Computed values

Calculations on an Al_{Ta}^0 center in Al3Ta2Hf4C3 (space group C2/c, no. 15) (24-atom cell) with r2SCAN meta-GGA yield an average nearest-neighbor outward relaxation at the defect site of 0.010 Å and a maximum host-atom displacement of 0.036 Å.
Calculations on a Vac_{W}^0 center (site 2 of 2) in W2NbTiN4 (space group Amm2, no. 38) (24-atom cell) with r2SCAN meta-GGA yield an average nearest-neighbor outward relaxation at the defect site of 0.119 Å and a maximum host-atom displacement of 0.156 Å.
Calculations on a neutral In-on-Al antisite in In2AlPAs2 (space group P-3m1) (24-atom cell) with r2SCAN meta-GGA yield an average nearest-neighbor outward relaxation at the defect site of 0.118 Å and a maximum host-atom displacement of 0.118 Å.
Calculations on a Vac_{C}^0 center in Ti5CN4 (space group I4/mmm, no. 139) (50-atom cell) with r2SCAN meta-GGA yield an average nearest-neighbor outward relaxation at the defect site of 0.091 Å and a maximum host-atom displacement of 0.133 Å.
Calculations on a Vac_{Se}^0 center (6-fold site) in HfSe5 (space group Cmcm, no. 63) (36-atom cell) with r2SCAN+D3(BJ) yield an average nearest-neighbor outward relaxation at the defect site of -0.163 Å and a maximum host-atom displacement of 0.533 Å.
Calculations on a Ge_{Sc}^0 center in NbScGe (space group I4/mmm, no. 139) (30-atom cell) with r2SCAN meta-GGA yield an average nearest-neighbor outward relaxation at the defect site of 0.079 Å and a maximum host-atom displacement of 0.149 Å.
Calculations on a neutral O vacancy (next to 1 Hf and 2 Ti) in HfTi2SiO8 (space group Cmm2) (48-atom cell) with HSE06 hybrid DFT yield an average nearest-neighbor outward relaxation at the defect site of 0.303 Å and a maximum host-atom displacement of 0.421 Å.
With r2SCAN meta-GGA, we obtain for a Sc_{Ga}^0 center (site 1 of 3) in Ga5InSc6 (space group Immm, no. 71) (24-atom cell) an average nearest-neighbor outward relaxation at the defect site of 0.153 Å and a maximum host-atom displacement of 0.236 Å.
With r2SCAN meta-GGA, we obtain for a neutral Pd vacancy (site 1 of 5) in Y3TaPd12 (space group P4/mmm) (32-atom cell) an average nearest-neighbor outward relaxation at the defect site of -0.010 Å and a maximum host-atom displacement of 0.027 Å.
With r2SCAN meta-GGA, we obtain for a Vac_{F}^0 center in Ni2CsF6 (space group I41/amd, no. 141) (36-atom cell) an average nearest-neighbor outward relaxation at the defect site of 0.111 Å and a maximum host-atom displacement of 0.242 Å.
Calculations on a Vac_{Ta}^0 center (site 5 of 7) in ordered Ta1.75Nb0.25N (space group P3m1, no. 156) (48-atom cell) with r2SCAN meta-GGA yield an average nearest-neighbor outward relaxation at the defect site of 0.030 Å and a maximum host-atom displacement of 0.076 Å.
With r2SCAN meta-GGA, we obtain for a neutral La vacancy (next to 1 As, 3 S and 2 Sn) in La4SnAsS2 (space group P2/m) (32-atom cell) an average nearest-neighbor outward relaxation at the defect site of 0.015 Å and a maximum host-atom displacement of 0.218 Å.
Calculations on a Vac_{Ga}^0 center in GaNi3LaB (space group P-31m, no. 162) (36-atom cell) with r2SCAN meta-GGA yield an average nearest-neighbor outward relaxation at the defect site of 0.017 Å and a maximum host-atom displacement of 0.526 Å.
With r2SCAN meta-GGA, we obtain for a Vac_{N}^0 center (site 3 of 3) in Ti2CN (space group P3m1, no. 156) (48-atom cell) an average nearest-neighbor outward relaxation at the defect site of 0.062 Å and a maximum host-atom displacement of 0.070 Å.
Calculations on a neutral Pt vacancy in YPt2Cu (space group P4/mmm) (32-atom cell) with r2SCAN meta-GGA yield an average nearest-neighbor outward relaxation at the defect site of 0.005 Å and a maximum host-atom displacement of 0.113 Å.
Calculations on a Vac_{Si}^0 center in SnGeSi2O8 (space group P2/m, no. 10) (48-atom cell) with r2SCAN meta-GGA yield an average nearest-neighbor outward relaxation at the defect site of 0.191 Å and a maximum host-atom displacement of 0.304 Å.
With DFT (PBEsol), we obtain for a Vac_{Sb}^0 center (site 1 of 3) in Au5Sb3 (space group Pmm2, no. 25) (32-atom cell) an average nearest-neighbor outward relaxation at the defect site of -0.182 Å.
With r2SCAN meta-GGA, we obtain for a Sc_{Pt}^0 center (next to 1 Al, 5 Ga and 3 Sc) in AlGa3Pt2Sc2 (space group Cm, no. 8) (32-atom cell) an average nearest-neighbor outward relaxation at the defect site of 0.103 Å and a maximum host-atom displacement of 0.343 Å.
With r2SCAN meta-GGA, we obtain for a neutral Ag vacancy in Ca2AuAg (space group Fm-3m) (32-atom cell) an average nearest-neighbor outward relaxation at the defect site of -0.012 Å and a maximum host-atom displacement of 0.016 Å.
With r2SCAN meta-GGA, we obtain for a Vac_{Sb}^0 center in Ga3Sc10Sb3 (space group P-62m, no. 189) (32-atom cell) an average nearest-neighbor outward relaxation at the defect site of -0.042 Å and a maximum host-atom displacement of 0.090 Å.
Calculations on a Vac_{Ni}^0 center in Ni2Co5Rh (space group Pmmn, no. 59) (32-atom cell) with r2SCAN meta-GGA yield an average nearest-neighbor outward relaxation at the defect site of -0.031 Å and a maximum host-atom displacement of 0.071 Å.
With r2SCAN meta-GGA, we obtain for a Vac_{Zn}^0 center (site 5 of 5) in Zn5MgS5Se (space group P3m1, no. 156) (36-atom cell) an average nearest-neighbor outward relaxation at the defect site of 0.021 Å and a maximum host-atom displacement of 0.077 Å.
With r2SCAN meta-GGA, we obtain for an In_{Nb}^0 center (site 2 of 2) in InNiNb4C2 (space group P-6m2, no. 187) (32-atom cell) an average nearest-neighbor outward relaxation at the defect site of 0.056 Å and a maximum host-atom displacement of 0.341 Å.
Calculations on a Vac_{In}^0 center (site 2 of 2) in In3YTe4 (space group R-3m, no. 166) (32-atom cell) with r2SCAN meta-GGA yield an average nearest-neighbor outward relaxation at the defect site of 0.068 Å and a maximum host-atom displacement of 0.150 Å.
Calculations on a Pd_{Ga}^0 center in GaCu3Pd4 (space group I4/mmm, no. 139) (32-atom cell) with r2SCAN meta-GGA yield an average nearest-neighbor outward relaxation at the defect site of 0.084 Å and a maximum host-atom displacement of 0.105 Å.
With r2SCAN meta-GGA, we obtain for a Sc_{Rh}^0 center in RhRuNbSc (space group F-43m, no. 216) (32-atom cell) an average nearest-neighbor outward relaxation at the defect site of 0.061 Å and a maximum host-atom displacement of 0.069 Å.
Calculations on a neutral Hf-on-Si antisite in HfSnSi2O8 (space group Cmmm) (24-atom cell) with HSE06 hybrid DFT yield an average nearest-neighbor outward relaxation at the defect site of 0.200 Å and a maximum host-atom displacement of 0.375 Å.
Calculations on a neutral Al-on-In antisite in Zr2Pd2Ag2InAl (space group P-4m2) (32-atom cell) with r2SCAN meta-GGA yield an average nearest-neighbor outward relaxation at the defect site of -0.051 Å and a maximum host-atom displacement of 0.112 Å.
Calculations on a neutral Ta vacancy in TaBSe (space group R-3m) (24-atom cell) with r2SCAN+D3(BJ) yield an average nearest-neighbor outward relaxation at the defect site of -0.022 Å and a maximum host-atom displacement of 0.060 Å.
With r2SCAN meta-GGA, we obtain for a Vac_{Ru}^0 center in Ru2O5 (space group C2/m, no. 12) (28-atom cell) an average nearest-neighbor outward relaxation at the defect site of 0.194 Å and a maximum host-atom displacement of 0.498 Å.
With DFT (PBEsol), we obtain for a neutral Zn-on-Ca antisite in Ca2Cu4ZnGe3 (space group P-4m2) (30-atom cell) an average nearest-neighbor outward relaxation at the defect site of -0.006 Å and a maximum host-atom displacement of 0.180 Å.
With r2SCAN meta-GGA, we obtain for a Sb_{As}^0 center (site 1 of 4) in Ga6InAs4Sb3 (space group P1, no. 1) (28-atom cell) an average nearest-neighbor outward relaxation at the defect site of 0.132 Å and a maximum host-atom displacement of 0.155 Å.